First-principles data

rVV10 predicts that 3R-TaSe2 [R3m, no. 160] has an average DOS within approximately ±0.4 eV of the Fermi level of 0.679 states/eV per atom.
TM predicts that rock-salt ZrO [Fm-3m, no. 225] has an average DOS within approximately ±0.4 eV of the Fermi level of 0.484 states/eV per atom.
DFT-HSE06 gives HgSbAs [R3m, no. 160] an average DOS within approximately ±0.4 eV of the Fermi level of 0.274 states/eV per atom.
PBEsol+SOC gives Sc4HfTiIn6 [I4/mmm, no. 139] an average DOS within approximately ±0.4 eV of the Fermi level of 0.909 states/eV per atom, a largest on-site spin moment of 0.051 Bohr magnetons and a largest orbital moment magnitude on any atom of 0.001 Bohr magnetons.
DFT-HSE06 gives ZrW2AlC2 [P63/mmc] an average DOS within approximately ±0.4 eV of the Fermi level of 0.370 states/eV per atom.
r²SCAN+rVV10 predicts that Sn2MnTe4 [C2/m, no. 12] has an average DOS within approximately ±0.4 eV of the Fermi level of 0.418 states/eV per atom, a spin polarization around the Fermi energy of 5.05 % and a largest on-site spin moment of 4.311 Bohr magnetons.
DFT-HSE06 predicts that NaO3 [Imm2, no. 44] has an average DOS within approximately ±0.4 eV of the Fermi level of 0.230 states/eV per atom.
DFT-HSE06 predicts that ZrSc [Pmma, no. 51] (1/1 superlattice) has an average DOS within approximately ±0.4 eV of the Fermi level of 0.957 states/eV per atom.
HSE12s gives RhCu2Ag2 [C2/m, no. 12] an average DOS within approximately ±0.4 eV of the Fermi level of 0.287 states/eV per atom and a highest Gamma-point phonon wavenumber of the calculated cell of 192.7 cm⁻¹.
GAM predicts that B5Al3P5As3 [P3m1, no. 156] has an average DOS within approximately ±0.4 eV of the Fermi level of 0.086 states/eV per atom.
DFT-HSE06 gives Hf3Rh6Zn2Ga [Immm, no. 71] (at a pressure of 15 GPa) an average DOS within approximately ±0.4 eV of the Fermi level of 0.300 states/eV per atom.
DFT-HSE06 gives ordered YSe0.5S0.5 [R3m, no. 160] an average DOS within approximately ±0.4 eV of the Fermi level of 0.169 states/eV per atom.